Simulation summary

We ran PET-OMat-S (machine-learned potential) on the Bi_W defect (next to 6 Se) in MoW3Se3Te5 in P3m1, #156 (1-in-9 replacement) (remark: doubtful: it includes the strain energy of another functional's geometry) and found that its substitution energy E_sub is 2.73 eV.
When the P_O defect (2-fold site) in Al5N3O3 in Pmm2, #25 (1-in-12 replacement) is calculated with SevenNet-l3i5 (machine-learned potential), the substitution energy E_sub is 6.01 eV.
When the S_Cl defect (site 2 of 2) in Cs4Cl3Br in Cmmm, #65 (1-in-12 replacement) is calculated with WC (remark: doubtful: it includes the strain energy of another functional's geometry), the substitution energy E_sub is 3.55 eV.
We ran SevenNet-0 (machine-learned potential) on W substituting for Ta (site 3 of 3) in HfTa3C3 in R3m (1 in 12) and found that its substitution energy E_sub is 1.22 eV.
We ran hybrid DFT (HSE06) on the Sr_Na defect in Cu3Na2KP2 in R-3m, #166 (1-in-8 replacement) (remark: doubtful: it includes the strain energy of another functional's geometry) and found that its substitution energy E_sub is -0.27 eV.
When Sb substituting for Bi in a sheet of Pd5BiSe2 (1 in 4) is calculated with hybrid DFT (HSE06), the substitution energy E_sub is -0.50 eV.
We ran PET-MAD-S 1.6 (machine-learned potential) on the As_Ge defect in SnNi5Ge in P4/mmm, #123 (1-in-4 replacement) and found that its substitution energy E_sub is -0.43 eV.
When B substituting for C in Sc8C3Se3O in R-3m (1 in 6) is calculated with DFT (LDA) (remark: doubtful: it includes the strain energy of another functional's geometry), the substitution energy E_sub is 1.19 eV.
When the Pb_Si defect (site 3 of 3) in beta′-Mg9Si5 (1-in-10 replacement) is calculated with AM05 (remark: doubtful: it includes the strain energy of another functional's geometry), the substitution energy E_sub is 0.32 eV.
We ran hybrid DFT (HSE06) on Br substituting for Se in Sc2SeS in P63/mmc (1 in 8) and found that its substitution energy E_sub is 1.58 eV.
We ran r²SCAN+SOC on the W_Nb defect in cubic perovskite NbBaO3 (1-in-7 replacement) (remark: doubtful: it includes the strain energy of another functional's geometry) and found that its substitution energy E_sub is 2.66 eV.
We ran SG4 on the Sb_Te defect in Sn2SSe2Te in C2/m, #12 (1-in-4 replacement) and found that its substitution energy E_sub is 0.88 eV.
We ran hybrid DFT (HSE06) on the Cd_Sb defect in SnNi2Sb in Pmmn, #59 (1-in-8 replacement) and found that its substitution energy E_sub is 1.09 eV.
We ran hybrid DFT (HSE06) on the Bi_In defect in AlIn2Te4 in I-42m, #121 (1-in-8 replacement) (remark: doubtful: it relaxed to a cell whose proportions differ from the given one's by over 8%) and found that its substitution energy E_sub is 0.75 eV.
We ran mBEEF on the Bi_Mo defect in Al5Mo in P6322, #182 (1-in-8 replacement) (remark: doubtful: it includes the strain energy of another functional's geometry) and found that its substitution energy E_sub is 4.67 eV.
We ran DFT (LDA) on the Lu_La defect in LaCsSTe in R3m, #160 (1-in-13 replacement) (remark: doubtful: it includes the strain energy of another functional's geometry) and found that its substitution energy E_sub is 0.57 eV.
We ran DFT (r2SCAN) on the Sb_Si defect (site 1 of 2) in Ti2SiMoC4 in P3m1, #156 (1-in-6 replacement) and found that its substitution energy E_sub is 2.09 eV.
When Rh substituting for Co (site 1 of 2) in MgCo3O6 in C2/m (1 in 9) is calculated with DFT-PBEsol, the substitution energy E_sub is 1.29 eV.
When the Ba_K defect in KTe3O6F in R-3, #148 (1-in-4 replacement) is calculated with PET-OMat-S+D3(BJ) (machine-learned potential), the substitution energy E_sub is -2.37 eV.
When the Fe_Sb defect in tetradymite-type Sb2SeTe2 in R-3m, #166 (1-in-14 replacement) is calculated with hybrid DFT (HSE06) (remark: doubtful: it includes the strain energy of another functional's geometry), the substitution energy E_sub is -0.22 eV.
We ran DFT (LDA) on the Cd_In defect in InPt2MgBa in I-4m2, #119 (1-in-5 replacement) (remark: doubtful: it includes the strain energy of another functional's geometry) and found that its substitution energy E_sub is 0.42 eV.
When Sn substituting for Bi (site 2 of 2) in LaScBi2O6 in R3 (1 in 6) is calculated with hybrid DFT (HSE06) (remark: doubtful: it includes the strain energy of another functional's geometry), the substitution energy E_sub is 0.14 eV.
When the Y_Ca defect in SnCa2O4 in Pbam, #55 (1-in-8 replacement) is calculated with MS0 (remark: doubtful: it includes the strain energy of another functional's geometry), the substitution energy E_sub is -0.05 eV.
We ran OFR2 on the Pb_Ga defect in Al4GaAg3La2 in P-4m2, #115 (1-in-4 replacement) (remark: doubtful: it includes the strain energy of another functional's geometry) and found that its substitution energy E_sub is 0.59 eV.
When the Sb_Se defect (site 2 of 3) in MoZrSe3Te in P3m1, #156 (1-in-12 replacement) is calculated with rVV10, the substitution energy E_sub is 1.40 eV.
When the Ge_As defect (8-fold site) in InIr4La2As3 in P-4m2, #115 (1-in-12 replacement) is calculated with DFT (r2SCAN), the substitution energy E_sub is 0.03 eV.
We ran DFT-PBEsol on the Tl_In defect (site 2 of 3) in In4CuAg3Te8 in P-4, #81 (1-in-8 replacement) and found that its substitution energy E_sub is 0.63 eV.
We ran DFT (r2SCAN) on the Te_As defect (site 2 of 4) in Al5As4Sb in Cm, #8 (1-in-20 replacement) (remark: doubtful) and found that its substitution energy E_sub is 1.30 eV.
When the Bi_Sn defect (next to 4 S and 2 Te) in a sheet of Sn2S3Te (1-in-12 replacement) is calculated with MACE-MPA-0 (machine-learned potential), the substitution energy E_sub is 0.61 eV.
We ran hybrid DFT (HSE06) on the As_N defect (5-fold site) in Rb2N3I in P4/mbm, #127 (1-in-12 replacement) and found that its substitution energy E_sub is 1.08 eV.
We ran hybrid DFT (HSE06) on O substituting for F (site 1 of 3) in NiBF5 in C2/c (1 in 20) (remark: not the ground state; doubtful: it includes the strain energy of another functional's geometry) and found that its substitution energy E_sub is 3.26 eV.
When the O_N defect in InZr3N2 in P63/mmc, #194 (1-in-12 replacement) is calculated with DFT (LDA) (remark: doubtful: it includes the strain energy of another functional's geometry), the substitution energy E_sub is -1.31 eV.